First-principles data

Q: What does rev-vdW-DF2 give for AlFI2 on Al-terminated Al3Ta(110)?
A: The shortest bond from adsorbate Al to surface Ta is 2.69 Å, the shortest bond from adsorbate Al to surface Al is 2.77 Å, the shortest bond from adsorbate F to surface Al is 1.90 Å, the shortest bond from adsorbate I to surface Al is 2.91 Å, the Al-F bond length within the adsorbate is 1.85 Å and the longest Al-I bond length within the adsorbate is 2.67 Å.